Relaxed structures from a DFT study of N on C's site at the C core of the 90° Shockley partial in SiC (F-43m)

They can include metastable forms and reference structures, such as a clean host or a free molecule. Learned potentials proposed many of the starting structures, and made any amorphous part.

The defect in the dipole's cell (C287NSi288, charge -1), relaxed in r2SCAN:
576
Lattice="15.0888 -15.1411 0.0158 16.9147 15.1411 -0.0209 0 0 12.3218" pbc="T T T"
C 17.395 -10.396 0.008
C 8.439 -7.889 0.012
C 13.822 -7.883 0.007
C 19.137 -7.867 0.008
Si 15.606 -7.254 0.009
Si 20.905 -7.249 0.008
C 15.642 -5.364 0.011
C 20.927 -5.38 0.016
Si 22.696 -4.776 0.032
Si 6.599 -4.698 0.009
Si 12.087 -4.718 0.004
Si 17.429 -4.731 0.011
C 22.755 -2.908 0.028
C 6.524 -2.804 0.005
C 12.19 -2.825 0.005
C 17.531 -2.847 0.011
Si 2.875 -2.196 0.007
Si 14.029 -2.198 0.01
Si 19.325 -2.206 0.01
C 2.621 -0.308 0.03
C 14.28 -0.316 0.012
C 19.512 -0.327 0.026
Si 0.815 0.321 -0.001
Si 16.079 0.321 0.006
Si 6.05 0.363 0.017
C 16.269 2.209 0.008
C 21.646 2.16 0.008
C 27.272 2.162 0.001
C 11.066 2.348 -0.003
Si 23.52 2.714 0.044
Si 18.075 2.838 0.007
Si 12.821 2.897 0.006
C 18.149 4.732 0.006
C 23.541 4.662 0.018
C 12.865 4.763 0.008
Si 25.342 5.315 -0.004
Si 14.629 5.377 0.005
Si 19.948 5.351 0.007
C 9.337 7.253 -0.005
C 14.636 7.254 0.004
C 19.965 7.252 0.001
Si 11.106 7.855 0.016
Si 16.401 7.887 -0.002
Si 21.755 7.882 0.002
C 11.085 9.714 0.038
C 16.365 9.773 -0.01
C 21.731 9.787 -0.008
Si 12.831 10.358 -0.002
Si 18.128 10.408 -0.012
Si 24.518 -2.317 0.144
Si 10.908 0.502 0.143
C 25.032 -0.51 0.557
Si 8.809 0.507 1.169
C 26.585 -0.494 1.301
C 13.059 -12.934 1.54
Si 14.815 -12.295 1.547
C 14.739 -10.405 1.547
C 20.03 -10.365 1.533
Si 11.126 -9.809 1.547
Si 16.505 -9.77 1.548
C 11.128 -7.889 1.545
C 16.491 -7.883 1.549
C 21.775 -7.88 1.543
Si 12.927 -7.256 1.548
Si 18.26 -7.248 1.549
C 7.548 -5.3 1.545
Si 9.365 -4.664 1.508
C 9.407 -2.733 1.451
Si 26.964 -2.325 1.537
Si 11.334 -2.152 1.532
C 22.123 -0.384 1.521
Si 18.695 0.315 1.548
Si 30.195 0.311 1.508
C 3.261 2.23 1.532
C 13.64 2.217 1.548
C 8.444 2.322 1.469
Si 26.262 2.719 1.537
Si 20.776 2.808 1.55
Si 4.981 2.906 1.518
Si 10.196 2.95 1.528
C 15.492 4.735 1.546
C 26.239 4.663 1.532
C 10.216 4.8 1.54
Si 6.695 5.405 1.512
Si 11.988 5.381 1.546
Si 17.273 5.366 1.545
C 22.665 7.247 1.544
C 17.289 7.258 1.54
Si 13.749 7.872 1.544
Si 19.071 7.889 1.539
C 13.717 9.746 1.54
C 19.041 9.786 1.532
Si 15.465 10.394 1.53
Si 20.821 10.429 1.531
C 15.378 12.277 1.516
Si 17.114 12.929 1.519
C 16.905 14.821 1.518
Si 23.546 -7.289 1.553
Si 7.542 -7.237 1.554
C 12.963 -5.354 1.551
C 18.29 -5.368 1.551
C 23.543 -5.445 1.56
Si 25.295 -4.835 1.615
Si 14.769 -4.73 1.552
Si 20.065 -4.748 1.554
C 20.144 -2.87 1.552
C 3.826 -2.814 1.552
C 14.871 -2.839 1.558
Si 21.916 -2.263 1.56
Si 16.687 -2.202 1.554
Si 5.61 -2.145 1.567
C 5.339 -0.256 1.613
C 11.747 -0.3 1.595
C 16.884 -0.317 1.562
Si 3.483 0.344 1.562
Si 13.491 0.326 1.569
C 24.373 2.096 1.637
C 18.936 2.204 1.554
Si 15.42 2.847 1.551
C 20.837 4.714 1.552
Si 22.65 5.316 1.559
C 11.989 7.241 1.553
C 25.264 -2.998 1.691
Si 23.892 0.22 1.82
C 9.085 -0.276 2.896
Si 27.412 0.262 2.926
Si 8.597 -2.104 3.023
C 29.295 -0.337 2.997
Si 21.329 0.265 3.049
C 27.247 2.163 3.047
Si 7.575 2.95 3.018
C 7.578 4.804 3.046
Si 14.47 12.916 3.043
C 15.719 -12.926 3.086
Si 17.465 -12.285 3.092
C 12.051 -10.422 3.084
C 17.396 -10.401 3.088
Si 13.833 -9.783 3.086
Si 19.149 -9.758 3.084
C 8.44 -7.886 3.092
C 13.823 -7.887 3.087
C 19.131 -7.886 3.087
Si 15.607 -7.255 3.088
Si 20.894 -7.271 3.085
Si 10.234 -7.234 3.082
C 15.645 -5.366 3.09
C 20.903 -5.415 3.092
C 10.255 -5.304 3.072
Si 22.67 -4.843 3.094
Si 12.078 -4.705 3.091
Si 17.431 -4.732 3.091
Si 6.651 -4.64 3.091
C 22.675 -3.021 3.094
C 27.855 -2.907 3.082
C 12.16 -2.806 3.103
C 17.532 -2.847 3.093
C 6.645 -2.67 3.091
Si 2.869 -2.199 3.086
Si 14.019 -2.191 3.102
Si 19.323 -2.218 3.091
C 2.632 -0.307 3.087
C 14.273 -0.308 3.13
C 19.526 -0.333 3.086
Si 0.832 0.323 3.068
Si 10.856 0.348 3.097
Si 16.076 0.325 3.112
C 11.008 2.24 3.065
C 16.271 2.213 3.094
C 21.647 2.156 3.109
C 5.82 2.354 3.07
Si 18.075 2.843 3.092
Si 29.033 2.817 3.051
Si 12.785 2.853 3.082
C 12.843 4.732 3.085
C 18.152 4.738 3.088
C 23.542 4.676 3.12
Si 25.348 5.322 3.079
Si 9.341 5.402 3.077
Si 14.617 5.361 3.085
Si 19.953 5.358 3.088
C 14.629 7.242 3.083
C 9.337 7.254 3.085
C 19.974 7.265 3.081
Si 11.109 7.845 3.098
Si 16.397 7.881 3.08
Si 21.77 7.901 3.081
C 11.094 9.694 3.117
C 16.362 9.768 3.071
C 21.762 9.827 3.072
Si 12.83 10.358 3.083
Si 18.126 10.405 3.07
C 18.03 12.294 3.06
Si 24.36 -2.348 3.241
Si 6.013 0.503 3.216
Si 23.529 2.747 3.17
C 23.849 -0.519 3.693
Si 8.103 0.513 4.254
C 22.313 -0.501 4.426
C 26.761 -0.383 4.497
C 13.042 -12.939 4.613
Si 14.809 -12.301 4.623
C 14.735 -10.409 4.627
C 20.029 -10.361 4.634
Si 11.148 -9.784 4.625
Si 16.503 -9.773 4.628
C 11.14 -7.873 4.622
C 16.489 -7.886 4.629
C 21.777 -7.877 4.626
Si 18.258 -7.251 4.627
Si 23.546 -7.279 4.641
Si 7.542 -7.236 4.633
Si 12.934 -7.249 4.626
C 12.972 -5.352 4.626
C 18.288 -5.373 4.631
C 23.546 -5.427 4.648
C 7.548 -5.302 4.631
Si 20.062 -4.761 4.629
Si 9.362 -4.665 4.624
Si 14.776 -4.729 4.631
C 20.14 -2.89 4.635
C 3.809 -2.833 4.621
C 14.886 -2.841 4.635
C 9.399 -2.735 4.622
Si 21.913 -2.323 4.62
Si 26.967 -2.272 4.606
Si 16.702 -2.201 4.637
Si 5.575 -2.146 4.628
C 16.927 -0.317 4.641
Si 3.421 0.335 4.646
Si 18.735 0.315 4.629
Si 30.161 0.307 4.559
C 3.254 2.23 4.622
C 13.627 2.222 4.63
C 18.94 2.205 4.633
C 8.434 2.324 4.554
Si 15.415 2.848 4.63
Si 20.772 2.813 4.635
Si 26.34 2.802 4.62
Si 4.977 2.912 4.622
Si 10.19 2.905 4.604
C 15.488 4.736 4.627
C 20.836 4.718 4.632
C 26.279 4.711 4.613
C 10.211 4.771 4.614
Si 22.646 5.336 4.642
Si 6.697 5.404 4.598
Si 11.983 5.368 4.627
Si 17.271 5.366 4.626
C 11.988 7.229 4.633
C 17.287 7.256 4.621
C 22.662 7.257 4.625
Si 13.748 7.865 4.623
Si 19.069 7.885 4.62
C 13.72 9.738 4.617
C 19.037 9.78 4.611
Si 15.464 10.396 4.609
Si 20.815 10.419 4.611
C 15.374 12.284 4.592
Si 17.113 12.931 4.596
C 16.898 14.824 4.578
Si 25.307 -4.83 4.668
C 25.285 -2.984 4.704
Si 11.29 -2.154 4.657
C 5.165 -0.282 4.683
C 11.561 -0.268 4.703
Si 13.421 0.34 4.661
C 24.56 2.138 4.714
Si 25.01 0.25 4.888
C 7.824 -0.282 5.964
Si 27.579 0.258 6.042
C 27.85 -2.923 6.147
Si 8.318 -2.138 6.096
C 19.636 -0.337 6.126
C 29.374 -0.341 6.11
Si 21.527 0.255 6.092
C 21.69 2.153 6.15
C 27.273 2.155 6.145
C 5.872 2.259 6.147
Si 29.043 2.826 6.145
Si 7.585 2.938 6.106
C 7.576 4.795 6.133
C 18.032 12.298 6.141
Si 14.472 12.906 6.131
C 15.71 -12.926 6.167
Si 17.457 -12.284 6.172
C 12.055 -10.415 6.166
C 17.395 -10.395 6.17
Si 13.836 -9.779 6.169
Si 19.147 -9.739 6.166
C 8.442 -7.882 6.173
C 13.825 -7.882 6.169
C 19.138 -7.865 6.168
Si 15.609 -7.252 6.171
Si 10.24 -7.243 6.163
Si 20.906 -7.249 6.166
C 15.649 -5.361 6.173
C 20.93 -5.376 6.173
C 10.271 -5.328 6.152
Si 22.701 -4.779 6.184
Si 6.6 -4.697 6.171
Si 12.089 -4.715 6.166
Si 17.438 -4.729 6.173
C 22.762 -2.9 6.203
C 6.524 -2.804 6.167
C 12.192 -2.823 6.167
C 17.551 -2.842 6.179
Si 2.875 -2.196 6.169
Si 14.032 -2.196 6.173
Si 19.355 -2.212 6.173
C 2.619 -0.307 6.192
C 14.283 -0.313 6.175
Si 0.812 0.321 6.161
Si 16.085 0.324 6.169
Si 6.05 0.363 6.179
C 16.271 2.213 6.17
C 11.065 2.349 6.16
Si 18.077 2.841 6.17
Si 23.549 2.752 6.208
Si 12.819 2.899 6.168
C 18.15 4.734 6.168
C 23.548 4.682 6.177
C 12.864 4.764 6.17
Si 25.351 5.327 6.158
Si 9.341 5.394 6.154
Si 14.627 5.378 6.168
Si 19.95 5.35 6.171
C 9.336 7.252 6.166
C 14.635 7.255 6.166
C 19.965 7.252 6.163
Si 11.109 7.844 6.173
Si 16.4 7.888 6.16
Si 21.755 7.884 6.165
C 11.09 9.696 6.187
C 16.364 9.774 6.152
C 21.731 9.788 6.154
Si 12.831 10.352 6.153
Si 18.128 10.409 6.15
Si 24.542 -2.325 6.287
Si 10.905 0.503 6.307
C 25.083 -0.512 6.636
Si 8.808 0.508 7.332
C 26.616 -0.504 7.414
C 9.407 -2.732 7.612
C 8.444 2.323 7.632
C 13.052 -12.937 7.699
Si 14.811 -12.297 7.708
C 14.739 -10.405 7.709
C 20.031 -10.361 7.695
Si 11.129 -9.808 7.708
Si 16.506 -9.769 7.71
C 11.131 -7.887 7.706
C 16.495 -7.88 7.71
C 21.775 -7.872 7.705
Si 12.929 -7.254 7.71
Si 23.542 -7.278 7.722
Si 7.544 -7.236 7.717
Si 18.265 -7.243 7.71
C 12.967 -5.352 7.712
C 18.302 -5.361 7.714
C 23.536 -5.416 7.736
C 7.549 -5.299 7.707
Si 9.366 -4.663 7.67
Si 14.773 -4.728 7.714
Si 20.077 -4.739 7.713
C 20.188 -2.859 7.731
C 3.825 -2.813 7.714
C 14.88 -2.836 7.717
Si 26.962 -2.33 7.69
Si 11.335 -2.151 7.693
Si 16.701 -2.199 7.715
Si 21.953 -2.233 7.724
Si 5.609 -2.144 7.729
C 22.21 -0.377 7.699
C 16.928 -0.315 7.701
Si 3.481 0.345 7.724
Si 13.492 0.329 7.729
Si 18.767 0.31 7.687
Si 30.172 0.308 7.665
C 3.261 2.232 7.694
C 13.641 2.22 7.709
C 18.957 2.199 7.702
Si 26.265 2.719 7.695
Si 15.421 2.85 7.711
Si 20.799 2.793 7.713
Si 4.981 2.908 7.679
Si 10.195 2.95 7.691
C 15.492 4.737 7.708
C 20.845 4.705 7.707
C 26.246 4.665 7.69
C 10.216 4.799 7.704
Si 22.655 5.319 7.723
Si 6.695 5.41 7.673
Si 11.988 5.381 7.709
Si 17.274 5.367 7.707
C 11.989 7.241 7.716
C 22.667 7.249 7.706
C 17.289 7.259 7.702
Si 13.748 7.874 7.706
Si 19.071 7.889 7.701
C 13.714 9.749 7.702
C 19.041 9.786 7.694
Si 15.463 10.397 7.691
Si 20.821 10.429 7.693
C 15.372 12.28 7.675
Si 17.109 12.931 7.679
C 16.892 14.822 7.674
Si 25.308 -4.857 7.757
C 25.27 -3.046 7.809
C 5.337 -0.255 7.775
C 11.748 -0.299 7.756
C 24.393 2.112 7.775
Si 24.032 0.218 7.941
C 9.086 -0.276 9.058
Si 27.367 0.24 9.112
C 15.716 -12.924 9.247
C 12.047 -10.429 9.246
C 17.398 -10.396 9.249
Si 13.83 -9.787 9.248
Si 19.153 -9.75 9.245
C 13.823 -7.888 9.248
C 19.141 -7.872 9.249
Si 15.608 -7.255 9.25
Si 20.906 -7.251 9.248
Si 10.234 -7.236 9.243
C 10.255 -5.304 9.232
C 27.844 -2.9 9.246
Si 2.866 -2.198 9.247
Si 8.598 -2.104 9.184
C 2.626 -0.306 9.246
C 19.55 -0.329 9.233
C 29.285 -0.337 9.162
Si 0.822 0.323 9.228
C 27.234 2.15 9.21
C 11.01 2.239 9.226
C 16.278 2.211 9.248
C 5.82 2.356 9.231
Si 18.085 2.836 9.246
Si 29.021 2.804 9.214
Si 12.786 2.854 9.243
Si 7.575 2.953 9.179
C 12.844 4.735 9.248
C 18.156 4.733 9.244
C 7.578 4.808 9.207
Si 25.349 5.316 9.241
Si 9.341 5.406 9.239
Si 14.617 5.363 9.247
Si 19.957 5.352 9.246
C 14.628 7.244 9.245
C 9.337 7.261 9.246
C 19.975 7.262 9.24
Si 16.396 7.882 9.241
Si 21.771 7.899 9.242
C 16.36 9.77 9.233
C 21.762 9.827 9.233
Si 12.827 10.365 9.246
Si 18.124 10.406 9.231
C 18.027 12.295 9.22
Si 14.462 12.922 9.206
Si 17.464 -12.283 9.253
C 8.441 -7.889 9.253
C 15.648 -5.365 9.251
C 20.926 -5.375 9.257
Si 22.683 -4.797 9.267
Si 12.079 -4.705 9.251
Si 17.436 -4.728 9.254
Si 6.651 -4.641 9.253
N 22.723 -2.958 9.272
C 12.161 -2.806 9.262
C 17.543 -2.844 9.254
C 6.645 -2.67 9.252
Si 24.493 -2.302 9.344
Si 14.021 -2.191 9.259
Si 19.339 -2.205 9.262
C 14.285 -0.308 9.28
Si 10.857 0.348 9.258
Si 16.096 0.323 9.258
Si 21.4 0.259 9.289
C 21.663 2.159 9.272
Si 23.536 2.73 9.326
C 23.547 4.67 9.279
Si 11.111 7.849 9.261
C 11.093 9.698 9.279
Si 6.013 0.504 9.377
C 24.491 -0.561 9.46
Si 8.103 0.514 10.414
Si 30.149 0.304 10.725
C 8.435 2.325 10.714
C 16.894 14.825 10.742
C 13.036 -12.941 10.777
Si 14.804 -12.303 10.785
C 14.734 -10.41 10.788
C 20.03 -10.357 10.794
Si 11.142 -9.792 10.786
Si 16.502 -9.773 10.79
C 11.137 -7.879 10.782
C 16.49 -7.886 10.79
C 21.779 -7.868 10.787
Si 12.932 -7.252 10.787
Si 23.545 -7.265 10.796
Si 7.541 -7.24 10.794
Si 18.259 -7.248 10.79
C 12.969 -5.354 10.786
C 18.29 -5.372 10.794
C 23.543 -5.396 10.801
C 7.548 -5.304 10.792
Si 25.312 -4.814 10.837
Si 9.362 -4.667 10.784
Si 14.774 -4.73 10.79
Si 20.062 -4.749 10.802
C 20.162 -2.893 10.792
C 3.808 -2.832 10.781
C 14.881 -2.842 10.792
C 9.399 -2.736 10.782
Si 26.968 -2.252 10.784
Si 11.291 -2.155 10.816
Si 16.696 -2.202 10.792
Si 21.916 -2.224 10.834
Si 5.575 -2.146 10.788
C 22.05 -0.455 10.805
C 26.823 -0.372 10.751
C 5.164 -0.282 10.842
C 16.92 -0.319 10.792
Si 3.419 0.336 10.805
Si 13.428 0.339 10.816
Si 18.731 0.309 10.788
C 3.254 2.232 10.782
C 13.63 2.22 10.788
C 18.94 2.202 10.79
Si 15.419 2.845 10.786
Si 20.772 2.809 10.797
Si 26.324 2.777 10.786
Si 4.977 2.914 10.782
Si 10.191 2.905 10.763
C 15.49 4.733 10.786
C 20.834 4.718 10.791
C 26.273 4.695 10.777
C 10.213 4.771 10.773
Si 22.646 5.326 10.802
Si 6.698 5.409 10.758
Si 11.983 5.371 10.789
Si 17.274 5.362 10.784
C 11.987 7.235 10.797
C 17.288 7.254 10.78
C 22.663 7.252 10.786
Si 13.748 7.869 10.785
Si 19.069 7.884 10.779
C 13.717 9.742 10.78
C 19.037 9.779 10.771
Si 15.462 10.399 10.771
Si 20.815 10.419 10.771
C 15.37 12.286 10.754
Si 17.109 12.933 10.757
C 25.276 -2.976 10.876
C 11.566 -0.269 10.861
C 24.541 2.104 10.872
Si 24.985 0.202 10.997
C 7.824 -0.282 12.123
C 15.71 -12.926 12.328
Si 17.457 -12.284 12.332
C 12.054 -10.414 12.329
Si 13.834 -9.779 12.33
Si 19.146 -9.74 12.327
Si 10.236 -7.247 12.323
C 10.269 -5.331 12.312
C 27.85 -2.92 12.318
Si 8.318 -2.138 12.255
C 29.39 -0.339 12.298
Si 21.369 0.255 12.282
Si 27.593 0.27 12.255
C 5.873 2.259 12.306
Si 29.041 2.829 12.31
Si 7.585 2.939 12.266
C 7.577 4.796 12.292
Si 9.342 5.395 12.31
C 18.033 12.298 12.301
Si 14.474 12.91 12.299
